Computed values

Calculations on hexagonal CaMnZnH6 (P63/mmc, #194) with HSE06 yield a calculated VBM–CBM gap of 1.55 eV.
With HSE06, we obtain for monoclinic ordered Cs0.5Li1.5NpS3 (C2/m, #12) a calculated VBM–CBM gap of 2.06 eV.
Calculations on monoclinic Fe4OF6 (C2/c, #15) with HSE06 yield a calculated VBM–CBM gap of 3.09 eV.
With r2SCAN, we obtain for NaLiMgF4 (Imma) a calculated VBM–CBM gap of 7.40 eV.